Q: What does r²SCAN ΔSCF on r²SCAN+rVV10 geometries give for a Zr atom (bonded to 4 N, and to 2 Ge of the surface) of intact adsorbed Zr(NMe2)4 on bare Ge(100), with buckled dimers (p(2×2)) (coverage 0.78 per nm²) (remark: not checked against measurements; less sure, as electrons probably drifted into a level that the hole pulls down; less sure for a transition metal in a compound)?
A: The ΔBE(Zr 3d5/2) relative to Zr bonded to 4 N in gas-phase Zr(NMe2)4 is 0.57 eV and the final-state (screening) part of the Zr 3d5/2 shift (relative to Zr bonded to 4 N in gaseous Zr(NMe2)4) is -2.18 eV.

Task: estimate the r²SCAN ΔSCF on r²SCAN+rVV10 geometries result for a surface Zr atom (bonded to 6 O, and to O and C of the adsorbate; 1.3 Å below the adsorbate-free surface's top heavy atom) beside intact adsorbed CO2 on hydroxylated (-111) surface of monoclinic ZrO$_2$ with 4.5 bridging OH groups per nm² (at a coverage of 0.75/nm²) (remark: its lab check passed, but had no case like this; a bond of the surface opens; less sure for a transition metal in a compound).
Answer: Zr 3d5/2 binding energy shift relative to the substrate peak 0.40 eV, Zr 3d5/2 XPS shift due to initial-state effects, measured from the substrate's own peak 0.27 eV and ΔBE_final(Zr 3d5/2) vs. substrate peak 0.13 eV

Task: estimate the PBEsol ΔSCF on r²SCAN+rVV10 geometries result for a Zr atom (in C9H17N2O3Zr; bonded to 2 N and 5 C, and to O of the surface) of the adsorbed product of the step O-Zr(C5H5)(NMe2)2* + O3 → O-Zr(C5H5)(NMe2)(NMeCH2-OOOH)* (earlier: ZrCp(NMe2)3 binds at O-H and loses NMe2 as HNMe2) on SiO$_2$(101) (α-cristobalite, single SiOH: 4.9 nm⁻²) (at a coverage of 0.61/nm²) (remark: not checked against measurements; the product may have lower forms; less sure for a transition metal in a compound).
Answer: ΔE$_B$(Zr 3d5/2) referenced to Zr bonded to 3 N and 5 C in gas-phase CpZr(NMe2)3 1.17 eV

Task: estimate the PBEsol ΔSCF on r²SCAN+rVV10 geometries result for a Zr atom (bonded to 4 N, and to F of the surface) of intact adsorbed Zr(NMe2)4 on Si(100)-(2×1) with two F atoms per dimer, one at each end (at a coverage of 0.85/nm²) (remark: not checked against measurements; at best metastable, as a reacted form is lower; less sure for a transition metal in a compound).
Answer: ΔBE(Zr 3d5/2) relative to Zr bonded to 4 N in gas-phase Zr(NMe2)4 1.18 eV

Q: What does HSE06 ΔSCF on r²SCAN+rVV10 geometries give for a Zr atom (in C9H17N2Zr; bonded to 2 N and 5 C, and to 3 O of the surface) of the adsorbed product of the step O-H* + ZrCp(NMe2)3 → O-Zr(C5H5)(NMe2)2* + HNMe2 on hydroxylated β-Ga$_2$O$_3$(010) surface with 5.8 terminal and 5.8 bridging OH groups per nm² (at a coverage of 0.73/nm²) (remark: not checked against measurements; the product may have lower forms; less sure for a transition metal in a compound)?
A: The ΔE$_B$(Zr 3d5/2) referenced to Zr bonded to 3 N and 5 C in gas-phase CpZr(NMe2)3 is 0.77 eV.

Task: estimate the HSE06 ΔSCF on r²SCAN+rVV10 geometries result for a Zr atom (in ClZr; bonded to Cl, and to 3 O of the surface) of the adsorbed product of the step O-H* + (O)2ZrCl2* → (O)3ZrCl* + HCl (earlier: ZrCl4 binds at O-H and loses Cl as HCl, then the grafted group loses Cl as HCl to another O-H) on hydroxylated α-Al$_2$O$_3$(0001) surface with 15.3 bridging OH groups per nm² (at a coverage of 0.73/nm²) (remark: not checked against measurements; the product may have lower forms; less sure for a transition metal in a compound).
Answer: Zr 3d5/2 XPS peak shift in binding energy, referenced to Zr with 4 bonded Cl neighbours in ZrCl$_4$ vapour -3.87 eV